Computed values

PBEsol run on trigonal Mg3Cd3Se2Te4 (P3m1) finished: elastic stiffness coefficient c33 = 63.49 GPa, elastic stiffness coefficient c44 = 11.68 GPa, Poisson's ratio (Voigt–Reuss–Hill average) = 0.353, isotropic aggregate V_P = 3.521 km/s, v_t (polycrystal) = 1.679 km/s, Θ_D (elastic) = 178.2 K
PBEsol run on tetragonal ZrVCu2Sn4 (P4mm) finished: elastic stiffness coefficient c33 = 156.9 GPa, elastic stiffness coefficient c44 = 37.39 GPa, Poisson's ratio (Voigt–Reuss–Hill average) = 0.313, isotropic aggregate V_P = 4.505 km/s, v_t (polycrystal) = 2.350 km/s, Θ_D (elastic) = 296.2 K
PBEsol run on hexagonal ZrCr2AlC2 (P63/mmc), constrained to the TiCr2AlC2 lattice finished: elastic stiffness coefficient c33 = 440.0 GPa, elastic stiffness coefficient c44 = 203.3 GPa, Poisson's ratio (Voigt–Reuss–Hill average) = 0.259, isotropic aggregate V_P = 8.757 km/s, v_t (polycrystal) = 4.994 km/s, Θ_D (elastic) = 752.8 K
PBEsol run on trigonal CsK2F3 (P-3m1) finished: elastic stiffness coefficient c33 = 46.37 GPa, elastic stiffness coefficient c44 = 19.47 GPa, Poisson's ratio (Voigt–Reuss–Hill average) = 0.281, isotropic aggregate V_P = 3.793 km/s, v_t (polycrystal) = 2.093 km/s, Θ_D (elastic) = 251.4 K
HISS run on rhombohedral KBiF6 (R-3) finished: elastic stiffness coefficient c33 = 18.55 GPa, elastic stiffness coefficient c44 = 5.57 GPa, Poisson's ratio (Voigt–Reuss–Hill average) = 0.299, isotropic aggregate V_P = 2.099 km/s, v_t (polycrystal) = 1.123 km/s, Θ_D (elastic) = 146.3 K
r2SCAN run on trigonal GaB3N3As (P3m1) finished: elastic stiffness coefficient c33 = 615.6 GPa, elastic stiffness coefficient c44 = 128.6 GPa, Poisson's ratio (Voigt–Reuss–Hill average) = 0.291, empirically estimated Vickers hardness = 16.06 GPa, isotropic aggregate V_P = 8.546 km/s, v_t (polycrystal) = 4.641 km/s
r2SCAN run on Mo3Al4 (I4/mmm) finished: elastic stiffness coefficient c33 = 255.6 GPa, elastic stiffness coefficient c44 = 121.1 GPa, Poisson's ratio (Voigt–Reuss–Hill average) = 0.307
PBEsol run on tetragonal Ba2Pt2Pd2P3 (I-4m2) finished: elastic stiffness coefficient c33 = 190.9 GPa, elastic stiffness coefficient c44 = 47.63 GPa, Poisson's ratio (Voigt–Reuss–Hill average) = 0.327, isotropic aggregate V_P = 4.390 km/s, v_t (polycrystal) = 2.228 km/s, Θ_D (elastic) = 275.4 K
r2SCAN run on tetragonal Mo2Co5NiAl4 (I4/mmm) finished: elastic stiffness coefficient c33 = 282.5 GPa, elastic stiffness coefficient c44 = 170.5 GPa, Poisson's ratio (Voigt–Reuss–Hill average) = 0.266, isotropic aggregate V_P = 7.058 km/s, v_t (polycrystal) = 3.985 km/s, Θ_D (elastic) = 580.1 K
PBEsol run on Ga2Al5As4Bi3 (R3m), on the lattice of Ga2Al5P4Bi3 finished: elastic stiffness coefficient c33 = 131.4 GPa, elastic stiffness coefficient c44 = 23.07 GPa, Poisson's ratio (Voigt–Reuss–Hill average) = 0.330, isotropic aggregate V_P = 4.355 km/s, v_t (polycrystal) = 2.192 km/s, Θ_D (elastic) = 251.1 K
r2SCAN run on Li2V2SeTe3 (P3m1), at 4 GPa finished: elastic stiffness coefficient c33 = 111.5 GPa, elastic stiffness coefficient c44 = 44.43 GPa, Poisson's ratio (Voigt–Reuss–Hill average) = 0.241, isotropic aggregate V_P = 4.599 km/s, v_t (polycrystal) = 2.688 km/s, Θ_D (elastic) = 330.9 K
rVV10 run on Ag2IrBr6 (R-3), on the lattice of Ag2IrCl6 finished: elastic stiffness coefficient c33 = 84.32 GPa, elastic stiffness coefficient c44 = 26.04 GPa, Poisson's ratio (Voigt–Reuss–Hill average) = 0.394
PBEsol run on tetragonal Ir4Mg3Si (I4/mmm) finished: elastic stiffness coefficient c33 = 277.5 GPa, elastic stiffness coefficient c44 = 106.0 GPa, Poisson's ratio (Voigt–Reuss–Hill average) = 0.270, isotropic aggregate V_P = 5.004 km/s, v_t (polycrystal) = 2.811 km/s, Θ_D (elastic) = 387.1 K
WC run on tetragonal LiGaCl4 (I-4) finished: elastic stiffness coefficient c33 = 11.49 GPa, elastic stiffness coefficient c44 = 5.95 GPa, Poisson's ratio (Voigt–Reuss–Hill average) = 0.276, isotropic aggregate V_P = 2.131 km/s, v_t (polycrystal) = 1.186 km/s, Θ_D (elastic) = 131.4 K
HSE06 run on trigonal Pt2ZnGe2 (P-3m1) finished: elastic stiffness coefficient c33 = 245.2 GPa, elastic stiffness coefficient c44 = 46.48 GPa, Poisson's ratio (Voigt–Reuss–Hill average) = 0.376, isotropic aggregate V_P = 3.948 km/s, v_t (polycrystal) = 1.759 km/s, Θ_D (elastic) = 230.5 K
PBEsol run on tetragonal Ag4NpO5 (I4/m) finished: elastic stiffness coefficient c33 = 243.0 GPa, elastic stiffness coefficient c44 = 25.89 GPa, Poisson's ratio (Voigt–Reuss–Hill average) = 0.374, isotropic aggregate V_P = 3.776 km/s, v_t (polycrystal) = 1.694 km/s, Θ_D (elastic) = 235.4 K